Calculated properties

Mg$_2$SeTe (space group P3m1, no. 156), -1% biaxial strain in the (0001) plane by DFT (r2SCAN) -> volume 29.4 Å³ per atom
InGa$_3$P$_2$As$_2$ (space group P3m1, no. 156), at 1 GPa by RS-DDH -> theoretical smallest direct gap 1.268 eV
Cs$_2$H$_6$GeO$_6$ (space group R-3, no. 148) by SevenNet-l3i5 (machine-learned potential) (remark: doubtful: it relaxed to a cell whose proportions differ from the given one's by over 8%; without LO-TO splitting) -> highest zone-center phonon frequency 3655 cm⁻¹
Lu$_3$ScTe$_3$O$_4$ (space group Amm2, no. 38) by DFT (r2SCAN) -> volume 19.0 Å³ per atom
hexagonal La$_2$O$_3$ by G0W0+BSE (remark: doubtful) -> binding energy of the lowest direct exciton 0.530 eV, refractive index at 589 nm with excitons 2.173 [observed: refractive index 1.89 (at 2000 nm)]
PdSn2 (space group Fm-3m) by DFT (PBEsol) -> density of states within about 0.2 eV of the Fermi level 0.388 states/eV per atom, mean Fermi velocity 9.612 10⁵ m/s, shear modulus (Hill average) 22.77 GPa, Young's modulus (Hill average) 63.19 GPa, elastic constant C11 127.9 GPa, elastic constant C12 76.86 GPa
Ba$_2$CN$_2$O (space group R-3m, no. 166) by DFT (r2SCAN) -> hole mass (harmonic mean over directions) 1.127 m_e
Ag$_2$Al$_2$Se$_3$Te (space group C2, no. 5) by DD-r2SCANH -> theoretical band gap 2.58 eV
GaAl$_2$PAs$_2$ (space group P3m1, no. 156) by DFT (PBEsol) -> lattice constant a 3.964 Å, lattice constant c 9.703 Å, density 3.830 g/cm³, mean distance to the nearest neighbour 2.411 Å
AlBP$_2$ (space group R3m, no. 160), at 2 GPa by DFT (r2SCAN) -> lowest optical phonon at the zone centre (negative if imaginary) 143.5 cm⁻¹, mean lattice thermal conductivity at 300 K 69.89 W/(m K), lattice thermal conductivity across the c axis at 300 K 68.79 W/(m K), lattice thermal conductivity along the c axis at 300 K 72.07 W/(m K), mean lattice thermal conductivity at 300 K with a single isotope of each element 71.00 W/(m K)
W$_2$CoPt (space group Pmm2, no. 25) by vdW-DF-cx (remark: doubtful: it includes the strain energy of another functional's geometry) -> formation energy -0.09 eV per atom
Ni5GeAs (space group P4/mmm) by BEEF-vdW -> formation energy -0.24 eV per atom
GaAl$_2$P$_3$ (space group P3m1, no. 156), +2% uniaxial strain along [0001] by HSE06@PBE -> theoretical band gap 2.19 eV
Ni$_7$Ag (space group Fm-3m, no. 225) by rev-vdW-DF2 -> spin polarisation near the Fermi level -76.74 %, largest spin moment on one atom 0.612 μB
Hf$_3$SnO$_8$ (space group Immm, no. 71) by WC -> theoretical band gap 2.68 eV
Be$_3$Zn$_5$S$_7$Se (space group P3m1, no. 156) by DFT (PBEsol) -> volume 17.7 Å³ per atom
In2AlGaTe3Se (space group Cm) by PET-MAD-S 1.6 (machine-learned potential) -> highest zone-centre vibration of the computed cell 361.9 cm⁻¹, energy of mixing from In2AlGaSe4 and In2AlGaTe4 in the Cm structure -1.109 meV/atom
TiRuIr$_6$ (space group P4/mmm, no. 123) by DFT (r2SCAN) -> formation energy -0.37 eV per atom
GeS$_2$ (space group Fdd2, no. 43), +1.6% uniaxial strain along [010] by HSE12s -> theoretical smallest direct gap 3.758 eV, energy relative to the unstrained cell 1.266 meV/atom, uniaxial stress, positive in tension 0.881 GPa
Bi$_2$O$_2$Se (space group I4/mmm, no. 139), +3% biaxial strain in the (110) plane by hybrid DFT (HSE06) -> theoretical band gap 1.02 eV
ZnInGaSe4 (space group I-4) by BEEF-vdW -> volume 27.0 Å³ per atom
Ba4N2HI (space group R-3m), +2.25% uniaxial strain along [0001] by DFT (PBEsol) -> lowest optical phonon at the zone centre (negative if imaginary) 20.04 cm⁻¹
SrHg$_2$In$_2$ (space group I4/mmm, no. 139) by DFT (r2SCAN) (remark: without LO-TO splitting) -> highest zone-center phonon frequency 125 cm⁻¹
Li$_2$MgZnAs$_2$ (space group P-4m2, no. 115) by rev-vdW-DF2 -> mean electron effective mass 0.09 electron masses
HfPdCuIn (space group F-43m, no. 216), +3% biaxial strain in the (110) plane by DFT (PBEsol) -> lowest optical phonon at the zone centre (negative if imaginary) 82.79 cm⁻¹
MgHg$_2$ZnSe$_4$ (space group P-42m, no. 111) by hybrid DFT (HSE06) -> theoretical band gap 1.18 eV
Ag$_2$Pb$_2$BrCl$_5$ (space group Cm, no. 8) by DFT (PBEsol) -> formation energy -0.84 eV per atom
Ag2CoSnS4 (space group I-42m) by r2SCAN+rVV10 (remark: not the ground state) -> formation energy -0.40 eV per atom
CoNiSn$_4$ (space group P4/mmm, no. 123) by DFT (r2SCAN) -> resistivity times mean free path, ρλ (along c) 18.51 10⁻¹⁶ Ω m²
HfSi$_3$C$_4$ (space group P-4m2, no. 115), on the lattice of TiSi3C4 by DFT (r2SCAN) -> mean distance to the nearest neighbour 1.899 Å, mean distance from the Hf site to its 4 nearest neighbours 2.089 Å
Y$_2$VAu$_3$ (space group R-3m, no. 166) by HSE12s -> density of states within about 0.2 eV of the Fermi level 0.478 states/eV per atom, spin polarisation near the Fermi level -28.75 %, largest spin moment on one atom 3.020 μB
TlF (space group P4/nmm, no. 129) by r2SCAN+rVV10 -> lowest optical phonon at the zone centre (negative if imaginary) 38.32 cm⁻¹